First-principles data

According to HSE12, Mo3Ru2Cu (P4/mmm) has a near-Fermi-level density of states (DOS, window half-width ≈ 0.2 eV) of 0.715 states/eV per atom.
At the TM level, Mo2V3 (No. 166) shows a computed electronic band gap of 0.0 eV.